DFT results

According to r²SCAN, YAlGe (#63) (r2SCAN structure, axes a < c < b) has a ballistic-limit conductance per cross-sectional area, current crossing the (001) plane of 0.333 ×10¹⁵ S/m², a ballistic-limit conductance per cross-sectional area, current crossing the (100) plane of 0.460 ×10¹⁵ S/m², a ballistic-limit conductance per cross-sectional area, current crossing the (010) plane of 0.271 ×10¹⁵ S/m², a ballistic-limit conductance per cross-sectional area, current crossing the (110) plane of 0.440 ×10¹⁵ S/m², a ballistic-limit conductance per cross-sectional area, current crossing the (101) plane of 0.411 ×10¹⁵ S/m² and a ballistic-limit conductance per cross-sectional area, current crossing the (011) plane of 0.328 ×10¹⁵ S/m².

According to r2SCAN+rVV10 with PBEsol's Born charges and ε∞, the perovskite phase of SrTiO3 ((001) film clamped to the lattice of SrRuO3, space group Cc, pseudocubic axes a ≤ b, single domain at 0 K and fixed strain) (remark: this method missed its lab check; a very soft mode makes the permittivity uncertain normal to the film; functionals disagree over twofold along one direction; functionals disagree on how polar it is; the cell is polar, so this may be a frozen ferroelectric's response; its symmetry isn't settled; omits the quantum motion that keeps real SrTiO3 non-polar) has a lowest principal static k-value of 167, a lower bound on the middle principal static permittivity of 280 and an ε_static (largest eigenvalue) of 740.

At the rev-vdW-DF2 level, the Si-terminated MoSi2(10-11) slab (hexagonal bulk structure) with N(CH3)2 adsorbed (remark: this method missed its lab check) shows a formation energy relative to CH4(g), NH3(g) and H2(g) of 0.80 eV.

According to r2SCAN+rVV10, the band of the scissor of CH2 bonded to C and Si (one mode per cell) at the reacting site after the step O-H* + Si(nPr)(OMe)3 → O-Si(nPr)(OMe)2* + MeOH on SiO2(101) (α-cristobalite, 4.9 single silanols/nm²) (1.6 nm² cell) (remark: such values missed their lab check in r2SCAN+rVV10; the product may have lower forms) has a harmonic wavenumber of 1432 1/cm and a harmonic frequency with H replaced by D of 1049 1/cm.

At the transition-state theory on ωB97M-V//r2SCAN+rVV10 level, the reaction CF3C2H4SH → C3H4F3S* + H* (by S-H scission, opening one of the surface's Si-N bonds) on amorphous Si3N4 with 4.3×10¹⁴ cm⁻² NH2 and 4.3×10¹⁴ cm⁻² NH (1.16 nm² cell, gas at 10 Pa) (remark: r2SCAN+rVV10 missed its lab check on sticking probabilities; its edge-sharing tetrahedra may be unusually reactive; one patch of a glass that a learned potential made; the slab has a lower form; with estimated vibrations) shows a log10[k(250 °C)/s⁻¹] for the adsorbed precursor state reacting of 3.6.

At the r²SCAN level, an unsupported 1.11-nm-thick nanosheet with (001) faces, made of NiSi (nickel monosilicide) (#62) (16 atomic layers, both faces Si-terminated and cut 0.59 Å above the next Ni layer, 300 K, current along [010], by projection on atomic spheres) shows a G_layer/G_total (ballistic, layer 7 from the top, Ni) of 8.1 %, a G_layer/G_total (ballistic, layer 8 from the top, Si) of 2.0 %, a G_layer/G_total (ballistic, layer 9 from the top, Si) of 2.0 %, a G_layer/G_total (ballistic, layer 10 from the top, Ni) of 8.1 %, a G_layer/G_total (ballistic, layer 11 from the top, Ni) of 8.3 % and a G_layer/G_total (ballistic, layer 12 from the top, Si) of 2.0 %.

According to PBEsol on rescaled r2SCAN geometries, fluorine trapped by the titanium vacancy in Ti2N (dititanium nitride) (#136) (F next to 5 Ti and 2 N, including the vacancy's formation, F taken from HF with release of H2, removed Ti referred to the pure element) (remark: not checked against measurements) has a dissolution energy neglecting zero-point vibrations of 3.00 eV and a zero-point-corrected dissolution energy (zero-point term from r²SCAN) of 2.94 eV.

At the HSE06 (partly with r2SCAN force constants) + T-matrix and Boltzmann transport level, the point defect O(As) in AlAs (aluminum arsenide) (charge -1, O relaxed off the site, no free-carrier scattering) (remark: the same calculation in r2SCAN missed its lab check on dopants that give free carriers; the defect's scattering is probably a little low) shows a lattice thermal conductivity κL (300 K, 1e17 defects/cm³) of 99.7 W/(m K), a κL at 300 K with 1 × 10¹⁸ defects/cm³ of 95.9 W/(m K), a lattice thermal conductivity κl (300 K, 1e19 defects/cm³) of 72.5 W/(m K), a lattice thermal conductivity κL (300 K, 1e20 defects/cm³) of 29.8 W/(m K) and a κL at 300 K with 1 × 10²¹ defects/cm³ of 9.46 W/(m K).

At the PBE0-D3(BJ)//ωB97X-D3(BJ) level, the gas-phase dissociative electron attachment e⁻ + BF3(NHMe2) → BF2(NHMe2)⁻ (as loosely held pieces) + F (remark: not checked against measurements) shows a thermodynamic energy threshold E_thr at 0 K of 6.85 eV.

At the transition-state theory on HSE06-D3(BJ)//r2SCAN+rVV10 level, WOCl4 adsorbed on amorphous Al2O3 with 7.2×10¹⁴ OH/cm² (1.11 nm² cell, gas at 10 Pa) (remark: not checked against measurements; includes a surface proton's move; one patch of a glass that a learned potential made; the slab has a lower form) shows a log10 θeq of the intact molecule at 250 °C, neglecting reactions of 0.0.

At the r2SCAN+rVV10//rev-vdW-DF2 level, Al(C2H5)3* on Al/Rh-terminated RhAl(110) (remark: the same calculation in rev-vdW-DF2 missed its lab check) shows an E_ads (negative if bound) of -1.99 eV and a formation energy w.r.t. Al(s) + CH4(g) + H2(g) of 2.90 eV.

At the r²SCAN level, an O atom (bonded to 3 In and 1 Ga at 1.91 to 2.34 Å) in amorphous phase of In-Ga-Zn-O with 2:1:3 cation stoichiometry (defect-free, quenched sample 1) (remark: such values missed their lab check; a learned potential made the glass) shows a C_Q(¹⁷O) of 2.57 MHz and a η (EFG) of 0.53.

According to r2SCAN on r2SCAN+rVV10 geometries, one He atom in amorphous phase of GeS2 (remark: not checked against measurements; a learned potential made the glass; in some cells a lower path may be missing) has a permeation energy barrier ΔE_perm (top of the easiest pathway through the glass, with the free gas as zero), median value for 5 cells of 0.29 eV and a median diffusion barrier over 5 cells (highest point on the lowest-barrier path through the glass, relative to the lowest-energy site) of 0.28 eV.

At the HSE06 (relaxed in HSE06) level, an interstitially incorporated O2 molecule in amorphous indium-gallium oxide (In:Ga molar ratio of 2:1) (at a site beside a void where it rests at charge 0 as a triplet O2 molecule, with O bonded to Ga at 2.33 Å, and O bonded to In at 2.41 Å, Fermi level at the conduction band minimum, against O2 gas) (remark: a learned potential made the glass; not checked against measurements, and a related check on crystals missed; without dispersion; one site in one model) shows an E_f (q = 0) of 2.04 eV and an E_f (q = -1) of 0.78 eV.

According to r2SCAN+rVV10 on rev-vdW-DF2 geometries, an ordered monolayer of the amine C12H27N (R-NH2 → RNH2*, R = dodecyl) on bare Mo(110) (4.09 molecules per nm², 2 per cell) (remark: this kind of calculation missed its lab check; such changes were mostly too negative) has a ΔΦ of -2.56 eV.

According to HSE06, Hf0.5Zr0.5O2:La (Pca2₁, 12.5% cation-site substitution, 3.12% of O sites vacant for charge balance) (stress-free, one quasi-random Hf14Zr14La4O62 cell) (remark: not checked against measurements; the polar phase is strongly distorted) has a unit-cell dimension a of 5.303 Å, a cell length b of 5.120 Å and a unit-cell dimension along the c axis of 5.162 Å.

According to PBEsol, orthorhombic Pca2_1 Hf0.5Zr0.5O2 doped with Sn on 6.25% of the cation sites, with uncompensated vacancies on 3.12% of the O sites (stress-free, one quasi-random Hf15Zr15Sn2O62 cell, uniform polarization reversal with oxygen crossing the cation planes, through Pbcm) (remark: the same calculation in r2SCAN+rVV10 missed its lab check; real films switch at far lower fields) has a forward-switching intrinsic Ec, from the steepest gradient of the energy–polarization path of 14.7 MV/cm and a backward-switching intrinsic Ec, from the steepest gradient of the energy–polarization path of 15.3 MV/cm.

At the r2SCAN on HSE06 geometries level, the Cl(C)–O(i) center in 4H-silicon carbide (#186) (4H polytype, charge 0, spin 1/2, on the quasi-cubic site of C, about Cs symmetry, nucleus: Si with 3 C at 1.85 Å, 1 Cl at 2.21 Å and 2 Si at 2.59 Å, with the most spin) (remark: the isotropic part lacks core polarization) shows a Fermi-contact hyperfine coupling a for silicon-29 of -198 MHz and a ²⁹Si anisotropic hyperfine parameter b (with A∥ = a + 2b) of -45.7 MHz.

According to binary-encounter-Bethe (BEB) theory on Hartree-Fock orbitals with an ωB97M-V threshold, gaseous Pb(OH)2 (name: dihydroxolead) (remark: not checked against measurements; too low, as an outer core shell is left out) has a total ionization cross section at an incident electron energy of 100 eV of 7.22 Å², a total ionization cross section at an incident electron energy of 200 eV of 5.89 Å², a total ionization cross section at an incident electron energy of 500 eV of 3.53 Å² and a total ionization cross section at an incident electron energy of 1000 eV of 2.16 Å².

According to PBE0-D3(BJ)//ωB97X-D3(BJ), gaseous W(iPr)F5 (name: pentafluoro(isopropyl)tungsten) (remark: not checked against measurements) has an IP_vert of 10.46 eV, a vertical EA of 2.04 eV, an AEA of 2.61 eV and an anion VDE of 3.22 eV.

At the LAK on r2SCAN geometries level, an O atom (neighbours Ga at 1.81 Å (which has 4 O), Zn at 1.90 Å (4 O), Zn at 1.97 Å (5 O); 2.46 Å from the defect) at an O vacancy holding two H (charge +1; as unbonded H and H on metal; the missing O was bonded to 3 Ga; nearest metals Ga at 1.7 Å, Ga at 2.1 Å, Ga at 2.5 Å, Ga at 3.0 Å and Ga at 3.4 Å) in amorphous Ga-Zn oxide (Ga:Zn = 5:1) (remark: a learned potential made the glass; this form is never the stable one in HSE06) shows a local s spin magnetization inside the PAW sphere of 0.003 electrons and a p contribution to the atom's net spin in its projector augmented-wave (PAW) sphere of 0.057 electrons.

According to r2SCAN + transition-state theory with a kT/h prefactor, a regular Si-Si bond near the SiO2/Si0.75Ge0.25(001) interface with Si0.75Ge0.25 strained to Si (1.6 Å into the Si0.75Ge0.25 from interface 1, total charge +1, reaction: Si-H-Si → Si-Si + H on a nearby anion) (remark: one path at one site in one model; the products have a lower arrangement; not checked against measurements) has a common logarithm of the zero-point-corrected back-reaction rate in s⁻¹ at 125 °C of 6.2 and a common logarithm of the zero-point-corrected back-reaction rate in s⁻¹ at 400 °C of 9.1.

According to B2GP-PLYP-D3(BJ)//ωB97X-D3(BJ), gaseous OsMe (name: methylosmium) (remark: not checked against measurements; spin-contaminated) has a vertical EA of 0.95 eV.

At the HSE06 at r2SCAN's lattice level, a vacancy of Ga next to interstitial H in wurtzite GaN (P63mc) (charge -1, C1 but nearly Cs symmetry) shows a hydrogen–nitrogen bond distance in the defect center of 1.028 Å and a H···N distance from the defect H atom to the nearest acceptor it points toward of 2.53 Å.